According to GGA-PBEsol, tetragonal Ta2W2Cu in I4/mmm, no. 139 has a volume of 16 Å^3/atom.

At the r²SCAN level, CsSrH2F in P4/mmm (at 1.5 GPa) shows a frequency of the lowest Γ-point optical mode (negative values denote imaginary frequencies) of 55.47 cm-1, an average ε∞ of 2.811, a mean long-wavelength refractive index of 1.677 and a linear birefringence (e-ray index minus o-ray index) of -0.007.

According to PBEsol+D3(BJ), rhombohedral ordered In0.6Ga0.4As0.2Sb0.8 in R3m, no. 160 has a calculated band gap Eg of 0.0 eV.

At the r²SCAN-L level, orthorhombic Cu5Ga in Cmmm, no. 65 shows a D(E) averaged from about 0.2 eV below to about 0.2 eV above EF of 0.314 states/eV per atom.

According to M08-SO, orthorhombic Sr2Bi2O7 in Imma, no. 74 (-0.5% isotropic strain within the (010) plane) has a calculated lowest direct bandgap of 4.352 eV.

At the GGA-PBEsol level, rhombohedral In4Al3As2Sb5 in R3m, no. 160 (+1% axial strain in the [0001] direction) (remark: without LO-TO splitting) shows a maximum zone-center phonon frequency (no LO-TO splitting) of 339 cm-1.

According to GGA-PBEsol, LaInCN2O2 in P3m1 has an E_f of -1.3 eV/atom.

At the GGA-PBEsol level, hexagonal YNi2Al3 in P6/mmm, no. 191 (in the unit cell of YPd2Al3) (remark: without LO-TO splitting) shows a maximum zone-center phonon frequency (no LO-TO splitting) of 439 cm-1.

At the PET-OMat-S (machine-learned potential) level, Be2Zn3S2Te3 in R3m shows an arithmetic mean of the Voigt and Reuss shear moduli of 25.92 GPa, a VRH-averaged elastic modulus E of 67.08 GPa, an elastic stiffness c11 of 85.97 GPa, an elastic stiffness c12 of 40.83 GPa, an elastic stiffness c13 of 29.82 GPa and an elastic stiffness c33 of 116.7 GPa.

As measured, unstrained ZnGeP2 (chalcopyrite, I-42d) has a band gap of 2.2 eV (298 K). According to DD-RSH-CAM, chalcopyrite-type ZnGeP2 (-1% isotropic strain within the (001) plane) has a calculated band gap Eg of 1.9 eV.

At the GGA-PBEsol level, BaNi3Li2 in P6/mmm shows an elastic stiffness c33 of 114.6 GPa, an elastic stiffness c44 of 16.86 GPa, an unscreened plasma energy averaged over polarisation directions of 3.093 eV, a ħω_p,ab of 3.356 eV, a ħω_p,c of 2.486 eV and a ρ × λ (directional average) of 18.72 10⁻¹⁶ Ω m².

According to r²SCAN, tetragonal ordered CdS0.2Te0.8 in I-4, no. 82 (applied [001]–[110] shear of +2.25%) (remark: without LO-TO splitting) has a maximum zone-center phonon frequency (no LO-TO splitting) of 252 cm-1.

According to ωB97X, rhombohedral BaLaNO in R3m, no. 160 (+1% isotropic strain within the (10-10) plane) has a calculated band gap Eg of 6.7 eV.

At the HSE level, Pt2Pd3 in I4/mmm (+1% biaxial strain in the (110) plane) shows a D(E) averaged from about 0.2 eV below to about 0.2 eV above EF of 1.323 states/eV per atom, an E(ε) − E(0) of 0.727 meV/atom and an average in-plane normal stress (+ tensile, − compressive) of 0.749 GPa.

According to Hartree-Fock, chalcopyrite AuInTe2 has a volume of 36 Å^3/atom.

According to DFT-LDA, MgCd2Hg2O5 in P1 has a volume of 15 Å^3/atom.